Rh substituting for Co in Zr2CoNiSb2 in Fdd2 (1 in 4) was studied in DFT-r2SCAN, where its a equals 8.659 Å, its b lattice parameter equals 8.657 Å, its cell length c equals 12.24 Å, its mean dopant-site bond length (CN = 8) equals 2.701 Å and its atomic volume change ΔΩ/Ω_0 equals 1.593 %. Within DFT-r2SCAN, a neutral yttrium-on-zinc antisite (YZn) in Y4AgZn in P4/mmm (24-atom supercell) is found to have an electronic density of states near the Fermi level (within about 0.4 eV) of 1.171 states/eV per atom. Within PET-OMat-S (machine-learned potential), Sc7Sn2Te2 in Imm2 is found to have a mean atomic volume of 24 Å³ per atom. VCuAl in P4/nmm was studied in DFT-HSE06, where its electronic density of states near the Fermi level (within about 0.4 eV) equals 0.373 states/eV per atom. Within DFT-PBEsol, Cs3K3TeS2Se3 in R3 is found to have a mean atomic volume of 38 Å³ per atom. ordered Mg0.5Hg0.5S in Pna2_1 was studied in DFT-r2SCAN, where its enthalpy of formation equals -0.9 eV/atom. Within DFT-r2SCAN, a neutral cadmium vacancy (VCd) (site 2 of 3) in Cd2HgTe3 in P-4m2 (24-atom supercell) (remark: doubtful) is found to have a calculated widest DOS gap near the Fermi level E_F of 0.646 eV. The (110) facet of MgRuIrSn in F-43m (6.7 Å slab) was studied in SG4, where its electronic density of states near the Fermi level (within about 0.2 eV) equals 0.894 states/eV per atom.